Computed values

ZrAu6Zn (C2/m) was studied in r2SCAN, where its elastic modulus c11 equals 212 GPa, its elastic modulus c12 equals 138 GPa, its elastic modulus c13 equals 112 GPa, its elastic modulus c22 equals 167 GPa, its elastic modulus c23 equals 133 GPa and its elastic modulus c33 equals 190 GPa.

Within r2SCAN, Zn3BaP3 (Pm-3n, cubic) is found to have an elastic modulus c11 of 77.9 GPa, an elastic modulus c12 of 62.8 GPa and an elastic modulus c44 of 19.2 GPa.

Within r2SCAN, CoCr2V8 (C2/m, monoclinic) is found to have an elastic modulus c46 of -42.4 GPa.

Within r2SCAN, Al4Ca3Si6 (P-3m1, trigonal) is found to have an elastic modulus c11 of 146 GPa, an elastic modulus c12 of 49.2 GPa, an elastic modulus c13 of 28.1 GPa, an elastic modulus c33 of 99.0 GPa, an elastic modulus c44 of 41.4 GPa and an elastic modulus c14 of 11.4 GPa.

Within r2SCAN, Rb6TeO6 (R-3, rhombohedral) is found to have an elastic modulus c11 of 50.6 GPa, an elastic modulus c12 of 14.7 GPa, an elastic modulus c13 of 17.5 GPa, an elastic modulus c33 of 27.6 GPa, an elastic modulus c44 of 21.0 GPa and an elastic modulus c14 of 8.2 GPa.

BaZrP2O8 (P-3, trigonal) was studied in r2SCAN, where its elastic modulus c11 equals 79.2 GPa, its elastic modulus c12 equals -9.0 GPa, its elastic modulus c13 equals 30.4 GPa, its elastic modulus c33 equals 79.9 GPa, its elastic modulus c44 equals 38.3 GPa and its elastic modulus c14 equals 7.5 GPa.

Within r2SCAN, Gd3B2O6F3 (C2/c, monoclinic) is found to have an elastic modulus c44 of 67.9 GPa, an elastic modulus c55 of 53.2 GPa, an elastic modulus c66 of 51.5 GPa, an elastic modulus c15 of -6.3 GPa, an elastic modulus c25 of -0.2 GPa and an elastic modulus c35 of -1.3 GPa.

Within r²SCAN+rVV10, Bi2AgO3F (P2_1/m, monoclinic) is found to have an elastic modulus c11 of 79.5 GPa, an elastic modulus c12 of 40.9 GPa, an elastic modulus c13 of 47.7 GPa, an elastic modulus c22 of 149 GPa, an elastic modulus c23 of 50.7 GPa and an elastic modulus c33 of 71.6 GPa.

Within r2SCAN, AlVNb6 (Pm-3, cubic) is found to have an elastic modulus c11 of 276 GPa, an elastic modulus c12 of 114 GPa and an elastic modulus c44 of 58.4 GPa.

Within r2SCAN, strontium hexafluorotitanate (R-3, rhombohedral) is found to have an elastic modulus c11 of 13.6 GPa, an elastic modulus c12 of -10.6 GPa, an elastic modulus c13 of 4.3 GPa, an elastic modulus c33 of 27.0 GPa, an elastic modulus c44 of 19.4 GPa and an elastic modulus c14 of -9.5 GPa.

Within r²SCAN+rVV10, Zn(HSeO3)2·2H2O (P21/c) is found to have an elastic modulus c44 of 29.4 GPa, an elastic modulus c55 of 11.8 GPa, an elastic modulus c66 of 24.9 GPa, an elastic modulus c15 of -6.0 GPa, an elastic modulus c25 of -8.1 GPa and an elastic modulus c35 of -6.9 GPa.

NaMgRhF6 (P-31c) was studied in r2SCAN, where its elastic modulus c11 equals 108 GPa, its elastic modulus c12 equals 47.6 GPa, its elastic modulus c13 equals 32.0 GPa, its elastic modulus c33 equals 43.8 GPa, its elastic modulus c44 equals 24.4 GPa and its elastic modulus c15 equals 2.9 GPa.

Within r2SCAN, CdCu2 Laves phase (P6_3/mmc, hexagonal) is found to have an elastic modulus c11 of 165 GPa, an elastic modulus c12 of 97.9 GPa, an elastic modulus c13 of 86.6 GPa, an elastic modulus c33 of 187 GPa and an elastic modulus c44 of 28.0 GPa.

Within r2SCAN, BaIrP2O8 (C2/m, monoclinic) is found to have an elastic modulus c46 of -10.4 GPa.

Ir4ZrHf2Mg (R-3m, rhombohedral) was studied in r2SCAN (remark: elastically unstable), where its elastic modulus c11 equals 258 GPa, its elastic modulus c12 equals 195 GPa, its elastic modulus c13 equals 133 GPa, its elastic modulus c33 equals 318 GPa, its elastic modulus c44 equals -33.5 GPa and its elastic modulus c14 equals -72.8 GPa.

Within r2SCAN, ZnAuAg2Mg2Sc2 (P-4m2, tetragonal) is found to have an elastic modulus c11 of 146 GPa, an elastic modulus c12 of 36.2 GPa, an elastic modulus c13 of 71.9 GPa, an elastic modulus c33 of 110 GPa, an elastic modulus c44 of 55.6 GPa and an elastic modulus c66 of 19.4 GPa.